Calculated properties

At the HSE06 on r²SCAN+rVV10 geometries level, tetragonal (P42/nmc) HfO2 with La on 6.25% of the cation sites and compensating vacancies on 1.56% of the O sites (stress-free, one quasi-random Hf30La2O63 cell) (remark: not checked against measurements; the tetragonal cell is distorted, and is tetragonal only on average) shows a theoretical bandgap energy (counting any defect levels) of 5.85 eV. According to transition-state theory on r²SCAN+rVV10, the reaction O-H* + Hf(MeCp)2Me2 → O-Hf(MeCp)2Me* + CH4 (Hf(MeCp)2Me2 = dimethylbis(methylcyclopentadienyl)hafnium) on amorphous Al2O3 with 7.2 OH per nm² (2.22 nm² cell, gas at 10 Pa) (remark: this method missed its lab check on sticking probabilities; includes a surface proton's move; one patch of a glass that a learned potential made; the slab has a lower form) has a log10(r$_{net}$ / s⁻¹) per site at 150 °C, competing reactions neglected of 4.1, a log10(r$_{net}$ / s⁻¹) per site at 250 °C, competing reactions neglected of 3.9, a log10(r$_{net}$ / s⁻¹) per site at 350 °C, competing reactions neglected of 3.0 and a log10(r$_{net}$ / s⁻¹) per site at 450 °C, competing reactions neglected of 2.2. According to HSE06-D3(BJ)//r²SCAN+rVV10, an inhibitor layer of trimethoxy(propyl)silane (bound by Si(nPr)(OMe)3 + H* → SiC5H13O2* + CH4O) on β-Si$_3$N$_4$(0001) with mixed OH/NH termination (6.0 and 6.0 groups per nm², respectively) (in-plane cell area 1.50 nm²) (remark: r2SCAN+rVV10 missed its lab check on layers' densities and losses; the slab has a lower form; this layer may not form) has a saturation coverage, until sites run out or further molecules gain over 0.5 eV less than the first of 2.0 molecules per nm². According to rev-vdW-DF2, the elementary step cyclo[CH(SiI$_2$)CHCHCHCH]* ⟶ cyclo[CH(SiI)CHCHCHCH]* + I* on the Si-terminated (111) facet of TiSi$_2$ in the C54 structure (remark: not checked against measurements) has a reaction energy E$_{rxn}$, non-interacting separate adsorbates of -0.12 eV. According to r²SCAN with semicore states, a Ga atom (bonded to 4 O at 1.81 to 1.85 Å) in amorphous InGaZnO_x (In/Ga/Zn molar ratio 5/1/3) (quenched structure 1, no defects) (remark: such values missed their lab check; a learned potential made the glass) has a ⁷¹Ga quadrupole coupling constant (C_Q) of -13.9 MHz. At the transition-state theory on optB88-vdW//r²SCAN+rVV10 level, the reaction O-[C3H9Si]* + HfCl4 → O-HfCl3* + [C3H9Si]Cl at a full inhibitor layer of (dimethylamino)trimethylsilane (bound by SiMe3(NMe2) + H* → SiC3H9* + C2H7N; 3.4 per nm²) on OH-terminated amorphous TiO$_2$ (4.1 OH nm⁻²) (1.46 nm² supercell, gas pressure 10 Pa) (remark: not checked against measurements; from a constrained structure, not a true saddle; includes a rearrangement of the surface; one patch of a glass that a learned potential made; the top may be a constrained point on the way into the layer; with estimated vibrations) shows a log10(r$_{net}$ / s⁻¹) per site at 150 °C, competing reactions neglected of -0.6, a log10(r$_{net}$ / s⁻¹) per site at 250 °C, competing reactions neglected of -0.6 and a log10(r$_{net}$ / s⁻¹) per site at 350 °C, competing reactions neglected of -0.6. According to transition-state theory on ωB97M-V//r²SCAN+rVV10, the reaction O-H* + SiH2(NEt2)2 → O-SiH2(NEt2)* + HNEt2 (first ligand exchange) on hydroxylated m-HfO$_2$(-111), OH_t = 2.3 nm⁻² and OH_br = 2.3 nm⁻² (t = terminal, br = bridging) (in-plane supercell area 1.31 nm²) (remark: r2SCAN+rVV10 missed its lab check on barriers; a barrierless path may exist; a higher saddle may lie on the way; a lower path may exist; the products lie above the transition state; the reference surface relaxed to a lower form) has a log10(k/s⁻¹) from the adsorbed state at 100 °C of 9.4, a log10(k/s⁻¹) from the adsorbed state at 200 °C of 10.0, a log10(k/s⁻¹) from the adsorbed state at 300 °C of 10.4 and a log10(k/s⁻¹) from the adsorbed state at 400 °C of 10.7. According to a collision-limit estimate on ωB97M-V//PBE0-D3(BJ) with Lindemann falloff, the gas-phase reaction WOF4 → WOF3 + F (remark: not checked against measurements) has a log k upper limit (base 10, k in s⁻¹) at 300 °C and 100 Pa N$_2$ of -29.6. At the LAK + defect scattering theory level, the point defect La$_{Ir}$ in Ir [Fm-3m] shows a residual resistivity increase per at.% of defects, dilute limit of 4.70 μΩ cm per at.%. According to r²SCAN, an O atom (bonded to 3 In and 1 Ga; 2.84 Å from the defect) at interstitial H (charge +1; as a hydroxyl; nearest metals In at 2.6 Å, In at 2.6 Å, Ga at 2.7 Å, In at 3.1 Å and Zn at 3.2 Å) in amorphous InGaZnO_x (In/Ga/Zn molar ratio 10/1/1) (remark: such values missed their lab check; a learned potential made the glass) has a ¹⁷O quadrupolar coupling constant C_Q of -2.16 MHz and an EFG asymmetry parameter η of 0.59. According to r²SCAN, Sn migration by the vacancy mechanism in bixbyite In2O3 [Ia-3] (path: the lowest for long-range travel, on In's site, paired with a vacancy of In, charge -2) (remark: a rival form or path lies close; not checked against measurements) has a ΔP$_{min}$, lowest principal value of the transition-state elastic dipole tensor less the orientational average of the ground-state one (P > 0 for expansion) of -5.8 eV, a middle eigenvalue of ΔP = P$_{saddle}$ − ⟨P$_{ground}$ state⟩, with ⟨ ⟩ the average over orientations (positive for lattice expansion) of 2.9 eV and a highest principal value of the activation elastic dipole tensor (saddle point minus orientation-averaged ground state, positive for expansion) of 7.2 eV. At the scalar-relativistic Hartree-Fock level, a free pair of neutral neon and mercury atoms (lowest-energy state found, zero impact parameter, as a function of c.m. collision energy) (remark: not checked against measurements) shows a minimum internuclear distance at a collision energy of 1000 eV of 0.534 Å and a minimum internuclear distance at a collision energy of 3000 eV of 0.3641 Å. According to ωB97M-V//ωB97X-D3(BJ), the gas-phase dissociation HfF3(NMe2)⁺ → HfF2(NMe2)⁺ + F (remark: not checked against measurements; a structure keeps a stray imaginary mode) has a ΔE of dissociation at 0 K of 5.18 eV. At the r²SCAN level, an O atom (bonded to 3 Ga at 1.86 to 1.89 Å) in amorphous In-Ga-Zn oxide (In:Ga:Zn = 2:3:1) (defect-free, quenched sample 2) (remark: such values missed their lab check; a learned potential made the glass) shows a ¹⁷O quadrupolar coupling constant C_Q of 4.91 MHz and an EFG asymmetry parameter η of 0.26. According to LDA on r²SCAN+rVV10 geometries, an unsupported 6-cation-layer Hf$_{0.5}$Zr$_{0.5}$O$_2$ (001) slab cleaved from the tetragonal P42/nmc phase (2 O replaced (2 F for each) per 26 Å² surface cell per side, layer-by-layer Hf/Zr ordering, indices of the 3.6 × 3.6 × 5.2 Å bulk cell) (remark: not checked against measurements) has a ΔE$_{bulk}$ of the parent phase relative to the m-phase (P21/c) of 84.5 meV per cation. According to ωB97M-V//PBE0-D3(BJ), the gas-phase reaction tmeda → CH3N(CH3)CH2CH2 + N(CH3)2 (tmeda: tetramethylethylenediamine) (remark: not checked against measurements) has a reaction enthalpy at 298 K of 322.9 kJ/mol. According to vdW-DF2, H$_2$O on O-terminated TiN(111), with a full O layer occupying the next N layer's sites (associative (non-dissociative) adsorption at 1.08 nm⁻²) (remark: not checked against measurements; the slab relaxes otherwise than in r2SCAN+rVV10; an idealized termination) has an adsorption energy (negative if bound) of -0.65 eV. At the ωB97M-V//ωB97X-D3(BJ) level, the gas-phase dissociation PHMe⁻ → PMe⁻ + H (remark: not checked against measurements) shows a ΔE of dissociation at 0 K of 3.47 eV. At the r²SCAN level, an O atom (bonded to 1 In and 2 Ga; 2.96 Å from the defect) at an O vacancy holding one H (charge +1; as H on metal; the missing O was bonded to 2 In, 1 Ga and 1 Zn; nearest metals Ga at 1.8 Å, Zn at 2.2 Å, In at 2.6 Å, In at 2.8 Å and Ga at 3.3 Å) in amorphous InGaZnO$_4$ quenched at 270 K/ps (remark: such values missed their lab check; a learned potential made the glass) shows a ¹⁷O quadrupolar coupling constant C_Q of 5.63 MHz and an EFG asymmetry parameter η of 0.37. At the rev-vdW-DF2 with HSE06 band edges level, H on O's site in Cu2O [Pn-3m] (with the pure elements as reservoirs) (remark: not checked against measurements) shows an energy of defect formation with the Fermi level at the gap centre of 2.73 eV and a q minimizing the formation energy E$_f$(q) at E$_F$ = E$_g$/2 above the VBM of 1 e. At the PBE0-D3(BJ)//ωB97X-D3(BJ) level, gaseous AgCl(PMe3) (name: chloro(trimethylphosphine)silver) (remark: not checked against measurements; the ion is at best metastable) shows an anion VDE of 0.85 eV. At the r²SCAN+rVV10 level, a 5-layer stack of WSe2 in AbA BcB CbC BcB CaC stacking (stacking listed bottom to top, anions in uppercase) (remark: not checked against measurements) shows a CBM at 0.53 of Γ→K vs. vacuum (top surface) of -3.889 eV, a projected weight of the lowest-energy conduction band state on layer 1 from the bottom of 10 %, a projected weight of the lowest-energy conduction band state on layer 2 from the bottom of 26 %, a projected weight of the lowest-energy conduction band state on layer 3 from the bottom of 36 %, a projected weight of the lowest-energy conduction band state on layer 4 from the bottom of 23 % and a projected weight of the lowest-energy conduction band state on layer 5 from the bottom of 5 %. According to harmonic transition-state theory on r²SCAN+rVV10//rev-vdW-DF2, the elementary step CHCHCHCHCHCH* → CHCHCHCHCHC* + H* on the Al-terminated (110) surface of γ-TiAl (remark: the same calculation in rev-vdW-DF2 missed its lab check on barriers; the slab's lower magnetic state isn't used) has a log10 of the rate constant of the forward reaction in s⁻¹ at 200 °C of 8.0, a log10 of the rate constant of the forward reaction in s⁻¹ at 300 °C of 8.9, a log10 of the rate constant of the forward reaction in s⁻¹ at 400 °C of 9.5 and a log10 of the reverse rate coefficient in s⁻¹ per surface site at 300 °C, for unit coverages of the reacting species of 2.4. At the r²SCAN+rVV10//rev-vdW-DF2 level, atomic H adsorbed on Mo(110) precovered with 11.4 O per nm² (1.75 nm² cell) (remark: the same calculation in rev-vdW-DF2 missed its lab check on clean surfaces; the layer has a lower arrangement that the search missed) shows a formation energy with H$_2$(g) as the reference state of -0.53 eV.